Simulation summary

* low-density a-InGaZnO<sub>4</sub> model with ρ = 5.24 g·cm⁻³, Ga atom (bonded to 4 O; 3.29 Å from the defect) at an O vacancy (charge 0; the missing O was bonded to 2 Ga and 1 Zn; nearest metals Ga at 1.4 Å, Ga at 1.6 Å, Zn at 2.2 Å, Ga at 3.3 Å and In at 3.3 Å): r²SCAN (remark: such values missed their lab check; a learned potential made the glass) quadrupole coupling C_Q of ⁷¹Ga -7.8 MHz, field-gradient asymmetry η 0.88